According to hybrid DFT (HSE06), O_N in disilicon dinitride oxide (Si₂N₂O) (Cmc2₁, orthorhombic) (ground-state structure at each charge state q) (remark: not checked against measurements) has a transition level above the valence band top at a hydrostatic volume change of -1.5% (+1/-1) of 4.571 eV, a transition level above the valence band top at a hydrostatic volume change of +1.5% (+1/-1) of 4.489 eV, a transition level above the valence band top at -2% biaxial strain in the (001) plane (+1/-1) of 4.752 eV, a transition level above the valence band top at +2% biaxial strain in the (001) plane (+1/-1) of 4.344 eV, a transition level above the valence band top at -1% strain under uniaxial stress along [100] (+1/-1) of 4.563 eV and a transition level above the valence band top at +1% strain under uniaxial stress along [100] (+1/-1) of 4.488 eV.
According to vdW-DF2, BH₃ on NH-terminated TiN(111), with 1 ML NH in the next-layer N sites (intact molecule, surface coverage 1.08 nm^-2) (remark: not checked against measurements; an idealized termination; counts from the monomer, though the vapour can be largely dimers; a bond of the surface opens) has an adsorption energy (negative if bound) of -0.69 eV.
According to LAK + defect scattering theory, Se on Ir's site in Ir (Fm-3m) has a residual resistivity in the dilute limit of 5.33 μΩ cm per at.%.
At the DFT (r2SCAN) level, an O atom (bonded to 1 In, 1 Ga and 2 Zn at 1.86 to 2.26 Å) in a-InGaZnO₄ obtained at a quenching rate of 270 K ps⁻¹ (sample 8, generated by quenching, no defect introduced) (remark: such values missed their lab check; a learned potential made the glass) shows a quadrupole coupling C_Q of ¹⁷O of 1.81 MHz and a field-gradient asymmetry η of 0.49.
At the RPBE//r2SCAN+rVV10 level, the etch step (*N)3Si(NH2) + HF(g) + HF(g) → (*N)2SiF(NH2) + *NH + HF(g) (HF breaking the Si-N back bond, with a second HF as the proton's relay) on amorphous Si3N4 with 4.3 NH2 and 4.3 NH per nm² (at a site where one Si atom starts bonded to N at 1.73, N at 1.73, N at 1.79, N at 1.79 Å, 1.16 nm² cell) (remark: not checked against measurements; one patch of a glass that a learned potential made; one site of one small amorphous model; the surface is metastable, as it has a lower form) shows a co-adsorption energy of both molecules before reaction (negative if bound) of -1.11 eV and a reaction energy (from the separated reactants to the separated products, at the best site found) of -1.65 eV.
At the harmonic transition-state theory on rev-vdW-DF2 level, the reaction RuO4* → RuO3* + O* on Al-terminated RuAl(100) precovered with 4.7 C2H5 per nm² (1.07 nm² surface supercell) (remark: this method missed its lab check on clean surfaces' barriers; the layer rearranges into a higher form than its reference, and a lower one may exist; only an estimate, as no saddle converged; may be too fast, as any rise to the separated fragments isn't counted) shows a log10 of the forward rate constant in s⁻¹ (200 °C) of 10.7, a log10 of the forward rate constant in s⁻¹ (300 °C) of 11.1, a log10 of the forward rate constant in s⁻¹ (400 °C) of 11.3 and a log10 of the reaction probability per collision from the gas (300 °C, if the layer doesn't block it) of 0.0.
At the optB88-vdW//r2SCAN+rVV10 level, the reaction Ru(tmm)(CO)3 → C7H5O3Ru* + H* (by C-H scission; Ru(tmm)(CO)3 = tricarbonyl(trimethylenemethane)ruthenium) at a full inhibitor layer of ethanethiol (bound by EtSH → C2H5S* + ½ H2; 6.3 per nm²) on clean ruthenium (0001) surface (1.57 nm² surface unit cell) (remark: not checked against measurements; the inhibitors move aside, over an unknown barrier) shows a reaction energy (from the separated reactants to the adsorbed products) of 1.96 eV.
According to hybrid DFT (HSE06), Cl_C in 4H-silicon carbide (4H polytype, charge 0, spin 1/2, on the hexagonal site of C, about Cs symmetry, nucleus: Si with 4 C at 1.89 to 1.90 Å and 1 Si at 2.64 Å, 2.64 Å from the atom with the most spin) has a net spin on the atom (in its Voronoi cell) of 0.057 electrons, a net s spin on the atom (in its PAW sphere) of 0.003 electrons, a net p spin on the atom (in its PAW sphere) of 0.001 electrons and a net d spin on the atom (in its PAW sphere) of 0.014 electrons.